{"compound": "SrO-terminated, hydroxylated and reconstructed tetragonal SrTiO₃(001) surface with two-Sr-bridging OH and lattice OH, after uptake of 5.0 HF per nm²", "system": "1.21 nm² surface cell", "method": "r²SCAN+rVV10", "remark": "a rebuilt layer, which a real surface needn't reach; from a provisional projection", "pre-modification mean ICOHP of the back bonds to O that survive, at surface Sr that becomes bonded to 1 added F [eV]": -0.78, "final-state average ICOHP of the unbroken back bonds to O of surface Sr atoms having 1 added F neighbours [eV]": -0.70}
{"compound": "zinc blende ZnTe", "system": "Zn-site B, +1 charge state, excluding phonon scattering by free carriers", "method": "PBEsol (partly with r²SCAN force constants) + T-matrix and Boltzmann transport", "remark": "the same calculation in r2SCAN missed its lab check on dopants that give free carriers; the defect's scattering is probably a little low", "threshold defect concentration (10% decrease in lattice thermal conductivity κ_lat, 300 K) [per cm³]": 3.5e+19, "threshold defect concentration (50% decrease in lattice thermal conductivity κ_lat, 300 K) [per cm³]": 4.3e+20}
{"compound": "α-Al2O3", "space_group": "R-3c", "system": "Y on Al's site next to Y on Al's site, charge +2, spin 1, about C1 symmetry, nucleus: Y with 9 O at 2.04 to 2.91 Å, part of the defect, 6.14 Å from the atom with the most spin", "method": "DD-PBE0 on HSE06 geometries", "remark": "the isotropic part lacks core polarization", "isotropic HFCC of ⁸⁹Y [MHz]": 3.95, "anisotropic ⁸⁹Y hyperfine parameter b (A∥ = a + 2b) [MHz]": -0.46}
{"compound": "cubic OsSi", "space_group": "Pm3̄m", "system": "freestanding (110) thin film (t = 2.91 nm), 14-atomic-layer-thick film", "method": "r²SCAN", "N(E_F) [states/(eV atom)]": 0.231}